DFT results

ωB97M-V//PBE0-D3(BJ) gives the gas-phase reaction BH2(NH2) → BH(NH2) + H (remark: not checked against measurements) a reaction enthalpy for bond cleavage at 298 K of 448.3 kJ/mol, a Gibbs free energy change of the reaction at 298 K and 1 bar of 412 kJ/mol, a Gibbs free energy change of the reaction at 500 K and 1 bar of 386 kJ/mol and a Gibbs free energy change of the reaction at 700 K and 1 bar of 360 kJ/mol.
LAK on r2SCAN geometries predicts that an O atom (bonded to 2 Ga and 1 Zn; to 3 Ga and 1 Zn without the defect; 4.00 Å from the defect) at interstitial H (charge -1; as a hydroxyl; nearest metals Ga at 2.4 Å, Ga at 2.4 Å, Zn at 2.9 Å, Ga at 2.9 Å and Ga at 3.3 Å) in amorphous gallium-zinc oxide (5:1 Ga:Zn) (remark: such values missed their lab check; a learned potential made the glass; metals trap two of the electrons, and in HSE06 such forms are almost never as stable as charge +1) has a ¹⁷O QCC (C_Q) of 4.06 MHz.
B2GP-PLYP-D3(BJ)//ωB97X-D3(BJ) predicts that I-atom loss on electron ionization of gaseous CFBrI (products: CFBr⁺ + I + 2 e⁻) (remark: not checked against measurements) has a thermochemical threshold at 0 K of 11.08 eV.
scalar-relativistic PBE0 predicts that the carbon–tungsten neutral-atom pair in isolation (lowest electronic state found, relative to the separate atoms) (remark: not checked against measurements; lacks spin-orbit coupling, which matters here) has an interaction energy at a separation of 0.8 Å of 122.9 eV, an interaction energy at a separation of 0.9 Å of 69.85 eV, an interaction energy at a separation of 1 Å of 38.99 eV, an interaction energy at a separation of 1.1 Å of 20.53 eV, an interaction energy at a separation of 1.2 Å of 9.299 eV and an interaction energy at a separation of 1.3 Å of 2.447 eV.
PBEsol ΔSCF on r2SCAN+rVV10 geometries gives an F atom (bonded to 2 Hf of the surface) of reacted F2 (split into 2 × F (on Hf)) on amorphous HfO2 bearing 6.7 OH groups per square nanometer (coverage 0.84 per nm²) (remark: not checked against measurements; one small patch, and a learned potential made the glass; other products may be lower) a chemical shift ΔEb of the fluorine 1s binding energy relative to fluorine bonded to fluorine in F2 vapour of -7.47 eV.
r2SCAN + a Boltzmann size-effect model predicts that Ta2N (ditantalum nitride) (#164) ((11-20) top surface, current along [0001], single crystal with fully diffuse surfaces) (remark: not checked against measurements; its bulk resistivity comes from a calculation that missed its lab check) has an electrical resistivity at T = 295 K for a square cross-section interconnect line with 5 nm width of 27.1 μΩ·cm, an electrical resistivity at T = 295 K for a square cross-section interconnect line with 10 nm width of 19.4 μΩ·cm and an electrical resistivity at T = 295 K for a square cross-section interconnect line with 20 nm width of 15.8 μΩ·cm.
RPBE//rev-vdW-DF2 predicts that the reaction H2* + F* → HF* + H* on Mo/Si-terminated tetragonal MoSi2(110) (remark: not checked against measurements) has a surface reaction energy ΔE, each adsorbate in its own cell of 1.01 eV.
rev-vdW-DF2 gives a 3-atom Pt cluster on bare GaN(10-10) (lowest form found, unreacted with the surface) (remark: the same calculation in r2SCAN+rVV10 missed its lab check; the program warned about an electronic state) an E_bind per atom, free-atom reference (positive = stable) of 4.51 eV.
rev-vdW-DF2 predicts that the band of the rock of CH3 bonded to N (the 4th highest in wavenumber of 4 such; one mode per cell) at the reacting site after the step N-H* + SiMe2(NMe2)2 → N-SiMe2(NMe2)* + HNMe2 on β-phase Si3N4 (0001) surface with areal densities of 6.0 NH2/nm² and 6.0 NH/nm² (1.5 nm² cell) (remark: not checked against measurements; the product may have lower forms) has an infrared band strength per cell for out-of-plane polarisation of 0.2 km/mol.
LAK on r2SCAN geometries predicts that an O atom (bonded to 1 Ga and 2 Zn; 3.71 Å from the defect) at an O vacancy holding one H (charge -1; as H on metal; the missing O was bonded to 2 Ga and 1 Zn; nearest metals Ga at 1.6 Å, Zn at 1.6 Å, Ga at 1.9 Å, Zn at 3.6 Å and Ga at 3.8 Å) in amorphous form of InGaZnO4 (remark: such values missed their lab check; a learned potential made the glass; metals trap two of the electrons, and in HSE06 such forms are almost never as stable as charge +1; includes a lasting rearrangement of the glass) has a ¹⁷O QCC (C_Q) of 5.76 MHz.
RPBE predicts that the (201)[010] symmetric tilt grain boundary in C11b WSi2 (remark: not checked against measurements; a lower structure may exist) has a grain boundary energy of 1.906 J/m².
r2SCAN + Landauer transport gives the asymmetric 90.0° tilt grain boundary about [110], (-1 1 0)/(0 0 -1) in CsCl-type RuAl (remark: this method missed its lab check on pure metals' clean boundaries; without spin, though a magnetic state lies lower) a specific resistance of 1.93 fΩ m², a 1 − T̄ for electrons incident from the (-1 1 0) grain (T̄ = mean transmission probability) of 72.8 %, a 1 − T̄ for electrons incident from the (0 0 -1) grain (T̄ = mean transmission probability) of 70.5 % and a specific Landauer conductance (per unit area) of 0.3721 ×10¹⁵ S/m².
PBE0-D4//rev-vdW-DF2 gives gaseous Cu4(C3F5O2)4 in the saturated vapor over solid Cu4(C3F5O2)4 (C3F5O2 has SMILES O=C([O-])C(F)(F)C(F)(F)F) (molecular crystal, space group P-1, 2 formula units per primitive cell, an ordered model of a disordered crystal) (remark: the same calculation in rev-vdW-DF2 missed its lab check on differences between like compounds; melting and decomposition are ignored; this method overstates metal-organics' vapor pressures, on average over tenfold; the crystal's bond lengths may be wrong, to judge by measurements; a very soft mode may overstate the entropy and pressure) a mole fraction at T(P_vap = 1 Torr) of 1.
ωB97M-V/SMD//B3LYP-D4 predicts that the aqueous cleavage of the Si-N bond of Si(NH2)F2-NH2 (a cluster model of silicon nitride) by HF with H3O⁺ (3 further explicit waters, etchant at 1 mol/L, its parts already together, associative path) (remark: this method missed its lab check) has a Gibbs free energy of the reactant complex relative to the separated reactants at 25 °C of 15.1 kJ/mol, a ΔG(INT1, adduct) at 25 °C relative to separated reactants of -55.3 kJ/mol, a Gibbs free energy change from the separated reactants to the second intermediate, an adduct, at 25 °C of -58.6 kJ/mol, a relative free energy ΔG of the adduct INT3 at 25 °C with the separated reactants as reference of -89.1 kJ/mol, a ΔG(TS3, Si–O formation) vs. separated reactants at 25 °C of -83.6 kJ/mol and a free energy of the adduct INT4 relative to the isolated reactants at 25 °C of -142.7 kJ/mol.
r2SCAN-D4//ωB97X-D3(BJ) predicts that Br-atom loss on electron ionization of gaseous TiClBr3 (products: TiClBr2⁺ + Br + 2 e⁻) (remark: not checked against measurements) has a thermochemical threshold at 0 K of 11.99 eV.
r2SCAN-D4//ωB97X-D3(BJ) gives the gas-phase dissociative ionization e⁻ + MoO2Me → MoO2 + CH3⁺ + 2 e⁻ (remark: not checked against measurements) a thermochemical threshold at 0 K of 13.05 eV.
harmonic transition-state theory on RPBE//rev-vdW-DF2 gives the reaction Ru(C2H5)Cp(CO)2* + O* → Ru(C2H5)Cp(CO)* + CO2* on Ru(0001) precovered with 7.5 O per nm² (1.59 nm² cell) (remark: an adsorbed state may be short-lived; the barrier may be too low, as DFT didn't follow the whole path; may be too fast, as any rise to the separated fragments isn't counted) a common logarithm of the rate constant of the forward reaction in s⁻¹ per site, at 200 °C and unit coverages of -4.4, a common logarithm of the rate constant of the forward reaction in s⁻¹ per site, at 300 °C and unit coverages of -1.3 and a common logarithm of the rate constant of the forward reaction in s⁻¹ per site, at 400 °C and unit coverages of 0.9.
rev-vdW-DF2 predicts that oxygen outdiffusion at the aluminum (111) surface (2.0 O atoms/nm², from its most stable site up to 2.15 Å deep to that on the surface) has an overall classical barrier height (ZPE excluded) of 1.03 eV, a change in the energy barrier on including zero-point energy of -0.03 eV and a preexponential factor A at 300 °C of 9.6e+12 s⁻¹.
LDA gives CaHfO3 perovskite ((001) film at +2% biaxial strain, space group P21/m, pseudocubic axes a ≤ b) (remark: the same calculation in PBEsol on the r2SCAN+rVV10 structure missed its lab check) a clamped-ion permittivity ε∞,a of 4.50, an ε∞ along b of 4.44 and an optical permittivity ε∞ along c of 4.46.
LAK + Landauer transport gives the fcc rhodium (113) grain boundary (Σ11, symmetric tilt about [1-10]) (remark: the same calculation in r2SCAN missed its lab check) a specific resistance of 0.186 fΩ m², a mean electron reflectance of 30.7 % and a specific Landauer conductance (per unit area) of 1.652 ×10¹⁵ S/m².
LDA gives Pca2₁ ZrO2 with 12.5% Y on cation sites and compensating vacancies on 3.12% of O sites, dopants filling adjacent cation planes perpendicular to the b axis in turn (stress-free, Zr28Y4O62 cell, single domain, axis 1 the long one and 3 along the polarization as counted from fluorite) (remark: not checked against measurements; the polar phase is strongly distorted) a piezoelectric charge constant d31 of 28.9 pm/V, a piezoelectric charge constant d32 of -6.4 pm/V, a piezoelectric charge constant d15 of 17.8 pm/V and a piezoelectric charge constant d24 of 24.8 pm/V.
PBEsol ΔSCF on r2SCAN+rVV10 geometries predicts that a Si atom (bonded to 4 Cl, and to Ir of the surface) of intact adsorbed SiCl4 on adsorbate-free Ir (111) facet (coverage 0.98 per nm²) (remark: not checked against measurements; at best metastable, as a reacted form is lower) has a Si 2p3/2 binding energy shift relative to Si bonded to 4 Cl in gas-phase SiCl4, with the work function of the adsorbate-free surface added of -2.92 eV.
r2SCAN on HSE06 geometries predicts that O-site N next to Al-site C in corundum (aluminum oxide) (charge +1, spin 1/2, about C1 symmetry, nucleus: O with 3 Al at 1.80 to 1.93 Å, 2.49 Å from the atom with the most spin) (remark: this charge is never the stable one; in a test radical the isotropic part was over 25% off the all-electron value) has an a_iso(¹⁷O) of -48.2 MHz and an anisotropic ¹⁷O hyperfine coupling constant b (A∥ = a + 2b) of -39.5 MHz.
r2SCAN-D4//ωB97X-D3(BJ) predicts that the gas-phase dissociative electron attachment e⁻ + WF5(SMe) → WF4(SMe)⁻ + F (remark: not checked against measurements; a ground state's spin is unsure) has a thermochemical threshold at 0 K of 2.97 eV.